Calculated properties

Calculations on the (10-10) face of hexagonal CuAuO2 (P63/mmc, #194) (10.3 Å film) with r²SCAN yield a work function of 6.0 eV.